{"formula": "ordered GaAs0.5Sb0.5", "sg": "No. 160", "case": "Sb_Ga⁰ center (next to 4 As), supercell of 32 atoms", "xc": "PBEsol", "remark": "doubtful", "density of states within about 0.4 eV of the Fermi level [states/eV per atom]": 0.132}
{"formula": "alpha-NaVO3", "sg": "C2/c", "case": "(001) surface, 5.5 Å film", "xc": "PBEsol", "mean distance to the nearest neighbour [Å]": 1.795, "distance between the film's outermost nuclei [Å]": 5.961, "shortest distance between two atoms [Å]": 1.600}